r2SCAN+rVV10 predicts that Pb<sub>3</sub>TlSe<sub>4</sub>(010) (Cmmm, No. 65) has a surface energy of 0.37 J/m².
r2SCAN+rVV10 gives the (221) surface of Cu2HgGeTe3Se (Cm) a surface energy of 0.47 J/m².
r²SCAN predicts that the (10-10) surface of LiPdSi (P63/mmc) has a surface energy of 0.94 J/m².
r2SCAN+rVV10 predicts that CdCu<sub>2</sub>GeTe<sub>3</sub>Se(010) (Cm, No. 8) has a surface energy of 0.54 J/m².
r²SCAN gives the (013) surface of LiSrSb (Pnma) a surface energy of 0.68 J/m².
r²SCAN predicts that PtCa<sub>2</sub>O<sub>4</sub>(121) (Pbam, No. 55) (remark: may be polar) has a surface energy of 1.61 J/m².
r²SCAN gives Sc<sub>7</sub>La<sub>8</sub>CaO<sub>24</sub>(20-3) (P-1, No. 2) a surface energy of 1.08 J/m².
r2SCAN+U predicts that CuFeO<sub>5</sub>P(001) (Pnma, No. 62) has a surface energy of 0.70 J/m².
r2SCAN+rVV10 gives ReYB<sub>4</sub>(110) (Pbam, No. 55) a surface energy of 2.93 J/m².
r²SCAN gives CuDyOSe(102) (P4/nmm, No. 129) a surface energy of 0.70 J/m².
r²SCAN gives SnZn<sub>15</sub>Ge<sub>16</sub>As<sub>8</sub>P<sub>24</sub>(001) (P1, No. 1) a surface energy of 0.78 J/m².
r2SCAN+rVV10 predicts that Zn<sub>3</sub>Rb<sub>2</sub>S<sub>4</sub>(112) (Ibam, No. 72) has a surface energy of 0.48 J/m².
r²SCAN predicts that VTi<sub>2</sub>C<sub>3</sub>(010) (Immm, No. 71) has a surface energy of 1.53 J/m².
r2SCAN+rVV10 predicts that beta-tetraphosphorus pentasulfide(34-2) has a surface energy of 0.18 J/m².
r²SCAN predicts that CdCu<sub>2</sub>GeTe<sub>3</sub>S(10-1) (Cm, No. 8) (remark: may be polar) has a surface energy of 0.41 J/m².
r²SCAN predicts that the (010) surface of LaNi2AsN (Cmcm) (no spin) has a surface energy of 1.05 J/m².
r²SCAN gives B2 GaNi(110) (nonmagnetic calculation) a surface energy of 1.21 J/m².
r²SCAN gives Ti<sub>2</sub>ZrO(010) (Cmmm, No. 65) a surface energy of 2.36 J/m².
r²SCAN predicts that AuNb<sub>6</sub>Ta(111) (Pm-3, No. 200) has a surface energy of 2.42 J/m².
r²SCAN gives BiCuCa(10-12) (P6<sub>3</sub>/mmc, No. 194) a surface energy of 0.65 J/m².
r²SCAN predicts that the (102) surface of Cu2BeSiSe4 (I-42m) has a surface energy of 0.44 J/m².
r²SCAN gives Al<sub>3</sub>Fe<sub>4</sub>Si(104) (P4/mmm, No. 123) a surface energy of 1.66 J/m².
r²SCAN predicts that VGdO<sub>3</sub>(100) (Pnma, No. 62) has a surface energy of 1.45 J/m².
r2SCAN+rVV10 predicts that MgCu2-type Fe<sub>2</sub>Y(100) has a surface energy of 1.72 J/m².
r2SCAN+rVV10 predicts that In<sub>3</sub>CuSc<sub>5</sub>(10-12) (P6<sub>3</sub>/mcm, No. 193) has a surface energy of 1.41 J/m².
r2SCAN+rVV10 gives Cd<sub>2</sub>Si<sub>2</sub>SbP<sub>3</sub>(30-1) (C2, No. 5) a surface energy of 0.81 J/m².
r²SCAN predicts that HgCuSe<sub>2</sub>(103) (I-42d, No. 122) has a surface energy of 0.34 J/m².
r²SCAN predicts that the (130) surface of Na2SiP2 (Ibam) has a surface energy of 0.43 J/m².
r²SCAN predicts that NiFe<sub>7</sub>(211) (Im-3m, No. 229) has a surface energy of 2.64 J/m².
r2SCAN+rVV10 gives the (011) surface of Pb24O23Te (Amm2) a surface energy of 0.35 J/m².
DFT-LDA predicts that a (111) slab of trinickel boride (Ni<sub>3</sub>B) (Pnma, No. 62) (nonmagnetic calculation) has a surface energy of 2.92 J/m².
r2SCAN+rVV10 gives a (110) slab of dimorphite (tetraarsenic trisulfide) a surface energy of 0.17 J/m².